DFT results

AlCl3 on an otherwise clean Ag(111) surface, coverage 0.87 per nm², intact
functional: rev-vdW-DF2
remark: the same calculation in r2SCAN+rVV10 missed its lab check
adsorption energy (against half a free Al2Cl6 molecule): -0.42 eV

reaction [MoCl5(H2O)]⁻ + Cl⁻ ⇌ [MoCl6]²⁻ + H2O in aqueous solution
functional: PBE0-D3(BJ)/SMD//B3LYP-D4 with 12 explicit outer waters
remark: the same calculation in ωB97M-V/SMD missed its lab check; the method's mean absolute error on like measurements is 2.2 log units; a species may have a lower form
log10 of the binding constant at 25 °C: -6.1

gas-phase reaction RhCl(PF3)2 → RhCl(PF3) + PF3
functional: a collision-limit estimate on r²SCAN-D4//PBE0-D3(BJ)
remark: not checked against measurements; spin-orbit coupling is treated only roughly; a ground state's spin is unsure
log10 of an upper bound on the high-pressure rate constant in s⁻¹ (200 °C): -5.8
log10 of an upper bound on the high-pressure rate constant in s⁻¹ (300 °C): -1.4
log10 of an upper bound on the high-pressure rate constant in s⁻¹ (400 °C): 1.6

p(2×2) asymmetric-dimer structure of clean Ge(100), SiHCl3 adsorbed, 1.28 nm² cell
functional: r²SCAN+rVV10
change in the cell's dipole moment on adsorption (positive if its positive end points outward): 0.06 e Å
zero-point correction to the adsorption energy: 0.01 eV
harmonic entropy of adsorption (250 °C, 1 bar): -151 J/(mol K)

transition state of the gas-phase oxygen transfer Rh(acac) + N2O → RhO(acac) + N2, triplet path; acac: acetylacetonate
functional: ωB97X-D3(BJ)
N-O distance (breaking bond): 1.24 Å
N-O Mayer bond order (breaking bond): 1.51
Rh-O distance (forming bond): 3.01 Å
Rh-O Mayer bond order (forming bond): 0.11

reaction NiCp(NO)* + H* → Ni(NO)* + CpH* on Ni/Si-terminated NiSi(111)
functional: harmonic transition-state theory on RPBE//rev-vdW-DF2
remark: the path may rise further; a lower path, on which other bonds change too, may exist; only an estimate, as no saddle converged; further bonds break past the saddle
log10 of the forward rate constant in s⁻¹ (200 °C, per site at unit coverages): -5.4
log10 of the forward rate constant in s⁻¹ (300 °C, per site at unit coverages): -2.2
log10 of the forward rate constant in s⁻¹ (400 °C, per site at unit coverages): 0.2
log10 of the backward rate constant in s⁻¹ (300 °C, per site at unit coverages): -2.8

isolated neutral Ca–Sn diatomic system, lowest electronic state found, head-on collision, by centre-of-mass energy
functional: scalar-relativistic PBE0
remark: not checked against measurements
distance of closest approach (at 1 eV): 2.257 Å
distance of closest approach (at 3 eV): 2.071 Å
distance of closest approach (at 10 eV): 1.744 Å
distance of closest approach (at 30 eV): 1.446 Å
distance of closest approach (at 100 eV): 1.126 Å
distance of closest approach (at 300 eV): 0.845 Å

low quartz (silicon dioxide), phosphorus-gallium pair (P_Si–Ga_Si), charge -1, spin 1/2, about C1 symmetry, nucleus: O with 2 Si at 1.62 Å, 4.13 Å from the atom with the most spin
functional: PBEsol on HSE06 geometries
remark: this charge is never the stable one
isotropic ¹⁷O hyperfine coupling a: -7.52 MHz
axial ¹⁷O hyperfine coupling b (A∥ = a + 2b): -2.00 MHz
quadrupole coupling eQVzz/h of ¹⁷O: -4.69 MHz
net spin on the atom (in its Voronoi cell): 0.013 electrons